{"compound": "Mg4S2SeTe", "space_group": "Cmmm", "system": "neutral point defect V_S, 32-atom cell", "method": "B3LYP", "computed widest gap near the Fermi level [eV]": 1.100, "computed gap between filled and empty levels [eV]": 0.800}
{"compound": "W4S5Se3", "space_group": "P3m1", "system": "Mo substituting for W (site 2 of 4), 1 in 12", "method": "HSE06@PBE", "computed widest gap near the Fermi level [eV]": 0.937, "computed gap between filled and empty levels [eV]": 0.937}